| formula | case | functional | remark | result |
|---|---|---|---|---|
| gaseous Ti(C5H5)2(CH3Se)2 (CH3Se has SMILES C[Se-]) | from the crystal with space group P41212, 4 formula units per primitive cell | r2SCAN on an unrelaxed geometry taken from a crystal | - | energy of the S = 1 state relative to the S = 0 state 155 kJ/mol |
| Al on Zr's site in a stack of monoclinic ZrO$_2$(010) between TiN(001) electrodes with 5.5 more O per nm² | in monoclinic ZrO$_2$, 3.4 Å from the outermost electrode layer at interface 1, site with 7 O nearest neighbours, areal density 9.2×10¹³ cm⁻² | DFT (r2SCAN) | one site in one model; the defect moves or rebonds away from this site; includes a wider rearrangement of the stack; only its sign was checked against measurements | shift of the metal/oxide barrier for electrons (positive toward higher effective work function) 0.04 eV |
| gaseous GeH2(OMe) | name: dihydrido(methoxo)germanium | ωB97X-D3(BJ) | - | ZPVE 1.537 eV; lowest normal-mode frequency (harmonic) 107 cm⁻¹; largest harmonic wavenumber 3124 cm⁻¹ |
| OH-terminated a-InGaZnO$_4$ with 3.4 HCl/nm² adsorbed (rearranged structure) | removal of one surface atom as ZnCl2(g), cell area 1.16 nm² | HSE06//r2SCAN+rVV10 | not checked against measurements; a rebuilt layer, which a real surface needn't reach; an upper bound; one patch of a glass that a learned potential made | energy of removal at the most favourable site found, using surface ligands where any are needed 1.68 eV |
| zinc-blende boron arsenide | Mo substitutional on B (Mo$_{B}$), q = +1, S = 2/2, without phonon–carrier scattering, n$_{def}$ = 1×10²⁰ cm⁻³ | PBEsol (partly with r2SCAN force constants) + T-matrix and Boltzmann transport | the same calculation in r2SCAN missed its lab check on dopants that give free carriers; leaves out scattering by the defect's spin or reorientation; from a small supercell, whose images affect the defect strongly | mean phonon-defect scattering rate at 1.5 THz (force-constant perturbation only) 1.2 ns⁻¹; mean phonon-defect scattering rate at 2 THz (force-constant perturbation only) 5.1 ns⁻¹; mean phonon-defect scattering rate at 3 THz (force-constant perturbation only) 230 ns⁻¹; mean phonon-defect scattering rate at 4 THz (force-constant perturbation only) 130 ns⁻¹; mean phonon-defect scattering rate at 6 THz (force-constant perturbation only) 71 ns⁻¹; mean phonon-defect scattering rate at 8 THz (force-constant perturbation only) 42 ns⁻¹ |
| α-cristobalite SiO$_2$(101) surface with 4.9 single silanol groups per nm² | band of the O-H stretch of weakly hydrogen-bonded OH bonded to Si (2 modes per cell) at the reacting site before the step Mo(CO)6 → Mo(CO)5* + CO, simulation cell of 1.6 nm² | rev-vdW-DF2 | such values missed their lab check in r2SCAN+rVV10 | intensity-weighted mean harmonic frequency 3539 cm⁻¹ |
| (11-20) slab in vacuum with 14 cation layers cleaved from bulk wurtzite ZnO (space group P6_3mc) | bare surfaces | one-shot HSE06 on r2SCAN+rVV10 orbitals and geometries | not checked against measurements; the k-mesh can miss a band edge | ionisation energy (mean of both faces) 7.29 eV; mean electron affinity of the two faces 4.61 eV; theoretical band gap (counting any surface states) 2.69 eV |
| gaseous Al(NEtMe)3 | name: tris(ethylmethylamido)aluminium | B2GP-PLYP-D3(BJ)//ωB97X-D3(BJ) | - | vertical ionization potential 7.79 eV |
| MeCHO adsorbed on bare monoclinic WO3(001) | 0.92 intact molecules per nm² | r2SCAN+rVV10 | - | distortion energy of the surface on adsorption 0.23 eV; deformation energy of the adsorbate 0.05 eV; interaction energy between the distorted adsorbate and distorted surface -1.59 eV; nonlocal dispersion contribution to the adsorption energy -0.27 eV |
| a 3-atom Al cluster on Si(111), with one H on each top Si atom | lowest form found, unreacted with the surface | DFT (PBEsol) | the same calculation in r2SCAN+rVV10 missed its lab check; rests on an intact structure that is metastable against reacting with the surface; the flat form may be barely stable, or a saddle; the flat form isn't level | per-atom dissociation energy of the supported cluster into isolated adatoms 0.52 eV; energy required to detach a single atom from the cluster onto the bare surface as an isolated adatom 0.84 eV; E$_{form}$ per atom (vs. bulk metal) 1.92 eV; mean adsorption energy per atom relative to free atoms (positive = exothermic) 1.88 eV |
| clean InP(001)-(2×4) with surface heterodimers | reaction AsH2C(CH3)3(g) → AsHC(CH3)3* + H* (dissociative adsorption; AsHC(CH3)3 goes to the In atom and H to the P atom) at the two atoms of one dimer (bare In and bare P), surface supercell of 2.77 nm² | RPBE//r2SCAN+rVV10 | r2SCAN+rVV10 missed its lab check on barriers | E$_a$ (relative to the adsorbed state) 0.54 eV; E$_{TS}$ − E(separated reactants) 0.59 eV; reverse activation energy 1.07 eV; overall energy barrier (largest rise from any state to a later one) 0.59 eV |
| P at the Σ7 (321)[-111] symmetric tilt grain boundary in bcc W | one solute atom per 0.94 nm² | RPBE | the same calculation in r2SCAN missed its lab check | lowest segregation energy, referenced to a substitutional site in bulk W (negative values favour segregation) -2.33 eV |
| adlayer of atomic Si on Si-terminated PtSi(011) (axes b < a < c) | A = 1.58 nm² | rev-vdW-DF2 | not checked against measurements | ΔE$_f$ per adsorbate at 0.6 nm^-2 vs. SiH$_4$(g) and H$_2$(g), mean 0.04 eV; ΔE$_f$ per adsorbate at 10.1 nm^-2 vs. SiH$_4$(g) and H$_2$(g), mean -0.18 eV; ΔE$_f$ per adsorbate at 12.7 nm^-2 vs. SiH$_4$(g) and H$_2$(g), mean -0.13 eV; ΔE$_f$ per adsorbate at 15.8 nm^-2 vs. SiH$_4$(g) and H$_2$(g), mean -0.10 eV |
| reaction TaBr5(g) + 3/2 Si3H8(g) → TaSi2(s) + 5/2 SiBr2(g) + 6 H2(g) | - | rev-vdW-DF2 | this method missed its lab check, putting depositions too far uphill | reaction energy without zero-point or thermal corrections 1.34 eV; thermodynamic driving force as ΔG of reaction at 200 °C, each gas at 1 bar -2.31 eV; thermodynamic driving force as ΔG of reaction at 300 °C, each gas at 1 bar -2.99 eV; thermodynamic driving force as ΔG of reaction at 400 °C, each gas at 1 bar -3.68 eV |
| the gas-phase ion-pair formation e⁻ + SnCl4(NCMe) → SnCl3(NCMe)⁺ + Cl⁻ + e⁻ | NCMe: acetonitrile | PBE0-D3(BJ)//ωB97X-D3(BJ) | not checked against measurements | thermodynamic energy threshold E$_{thr}$ at 0 K 6.57 eV |
| first intermediate in the aqueous cleavage of the Sn-O bond of Sn(CH3)(OH)2-OSn(OH)2CH3 (a cluster model of a tin-oxo resist) by HO2⁻ (keeping its O-O bond) | 3 further explicit waters, etchant at 1 mol/L, a path on which the metal first binds the new group; at this point: with the bond whole and a new group other than water on the metal | B3LYP-D4/C-PCM | - | Sn–O distance to the leaving group 1.991 Å |
| IrO(CH$_2$CHCHCH$_2$)* dissociation into IrO* and CH$_2$CHCHCH$_2$* on Ir(211) | - | optB88-vdW//rev-vdW-DF2 | the same calculation in rev-vdW-DF2 missed its lab check; the barrier may be far too high, as the path may not begin at the reactant's lowest pose | reaction barrier measured from the adsorbed reactant 0.50 eV |
| adsorbate-free Co (0001) facet | O atom (bonded to Mo, and to 3 Co of the surface) of intact adsorbed MoO2Cl2, adsorbate coverage of 1.19 per nm² | r2SCAN ΔSCF on r2SCAN+rVV10 geometries | not checked against measurements; partly dissociated, with a bond stretched by over 18%; at best metastable, as a reacted form is lower | O 1s binding energy shift relative to O bonded to Mo in gas-phase MoO$_2$Cl$_2$ (work function of the adsorbate-free surface added) -2.96 eV; ΔBE_initial(O 1s) vs. O bonded to Mo in MoO$_2$Cl$_2$(g), with Φ of the adsorbate-free surface added 0.02 eV; final-state relaxation contribution to the O 1s chemical shift from oxygen bonded to molybdenum in the free MoO$_2$Cl$_2$ molecule, vacuum-referenced by adding the adsorbate-free surface's work function -2.98 eV |
| baddeleyite-type hafnium dioxide | interstitial Co (Co$_{i}$), charge +3, spin 1, about Ci symmetry, nucleus: O with 1 Co at 1.82 Å and 3 Hf at 2.18 to 2.24 Å, 1.82 Å from the atom with the most spin, mean of 2 alike | hybrid DFT (HSE06) | - | ¹⁷O Fermi contact term -3.61 MHz; electron–nuclear dipolar coupling constant T for ¹⁷O (A∥ = A$_{iso}$ + 2T) -4.98 MHz; ¹⁷O quadrupolar coupling constant C$_Q$ -4.74 MHz; quadrupolar asymmetry parameter η$_Q$ 0.06; spin density integrated over the atom's Voronoi cell 0.015 electrons; s-orbital spin population in the atom's PAW sphere 0.001 electrons |
| amorphous SiBCN with 8 at.% H (Si$_{28}$B$_{24}$N$_{54}$C$_8$H$_{10}$ model) | one Ar atom, at the bottleneck of one simulation cell, in a ring of 3 Si, 4 B, 1 C and 6 N atoms, centered 1.37 Å from the nearest atom of the unperturbed glass, shortest contact Ar–H 2.17 Å | rev-vdW-DF2 on r2SCAN+rVV10 geometries | not checked against measurements; the glass is a bond-switching model | permeation barrier (highest point on the lowest-barrier path through the glass, relative to the free gas) 2.51 eV; percolation barrier for diffusion through the glass, measured from the deepest site 2.85 eV |
| gaseous Ir(PMe3)⁺ | triplet, cation of: (trimethylphosphine)iridium | r2SCAN-D4//ωB97X-D3(BJ) | the singlet is spin-contaminated, so the true gap is probably about twice this | triplet-to-singlet electronic energy change 0.23 eV |
| SiH2Cl2 adsorbed on Ni-terminated δ-Ni2Si(100) (axes b < a < c) precovered with 2.9 CH2CHCH2 per nm² | A = 1.05 nm² | optB88-vdW//rev-vdW-DF2 | the same calculation in rev-vdW-DF2 missed its lab check on clean surfaces; the layer rearranges into a higher form than its reference, and a lower one may exist; it may split as it lands | ΔE$_{ads}$ relative to the clean surface (positive = weaker adsorption) 0.52 eV |
| reaction Mo((CH3)3CN)N* → Mo((CH3)3CN)* + N* on Mo/N-terminated β-Mo2N(001) | - | harmonic transition-state theory on rev-vdW-DF2 | this method missed its lab check on barriers; the program warned about an electronic state | log10 k$_{fwd}$ (s⁻¹) at 200 °C 1.9; log10 k$_{fwd}$ (s⁻¹) at 300 °C 3.8; log10 k$_{fwd}$ (s⁻¹) at 400 °C 5.2; log10 of the site-normalized backward rate constant in s⁻¹ at unit coverages, 300 °C 6.1 |
| bimolecular gas-phase abstraction step SiH$_3$ + NiCl$_2$ → SiH$_3$Cl + NiCl | - | ωB97M-V//ωB97X-D3(BJ) | this method missed its lab check on transition metals' reaction enthalpies | enthalpy of reaction at 298 K -114.7 kJ/mol; Gibbs free energy change for the reaction at 100 °C and 1 bar -112.1 kJ/mol; Gibbs free energy change for the reaction at 200 °C and 1 bar -111.7 kJ/mol; Gibbs free energy change for the reaction at 300 °C and 1 bar -111.4 kJ/mol; Gibbs free energy change for the reaction at 400 °C and 1 bar -111.1 kJ/mol |